First-principles data

Crystal, Space group, System, observed, Functional, Remark, Result
Li4HfZrO6, C2, -, -, GGA-PBE, -, effective mass of electrons 0.76 m_0
NbS2 (niobium disulfide), P6_3/mmc, "neutral S interstitial, 24 atoms per supercell", -, PBE+D3(BJ), doubtful, "near-Fermi-level density of states (DOS, window half-width ≈ 0.4 eV) 0.437 states/eV per atom"
β-aluminum titanate, -, -, "Young's modulus 13 GPa, Poisson's ratio 0.2", r²SCAN, -, orientationally averaged effective hole mass (harmonic average) 1.054 m_0; G_VRH 104.8 GPa; E_VRH 268.2 GPa; Poisson's ratio (Hill) 0.280; polycrystalline longitudinal sound velocity 9.596 km/s; polycrystalline transverse sound velocity 5.308 km/s
ordered WS1.5Se0.5, P-3m1, "neutral W vacancy (next to 3 S and 3 Se), 36 atoms per supercell", -, LDA, -, calculated occupied-unoccupied gap 0.000 eV
TiRhCoAl(110) surface, P4mm, 4.2-Å-thick slab, -, r²SCAN, -, work function φ 4.64 eV
CoFe2(010) surface, Cmmm, 17.6-Å-thick slab, -, LDA, doubtful, "near-Fermi-level density of states (DOS, window half-width ≈ 0.2 eV) 0.696 states/eV per atom; spin polarization P close to the Fermi level -23.98 %"
CoNiTi2O6, R3, "neutral Co antisite on the Ti site (site 1 of 2), 40-atom supercell, elemental reference states", -, GGA-PBEsol, not the ground state, ΔE_f 6.13 eV
FeB-type TiSi, Pnma, "neutral H interstitial, 32-atom cell", -, GGA-PBE, -, "near-Fermi-level density of states (DOS, window half-width ≈ 0.4 eV) 0.413 states/eV per atom"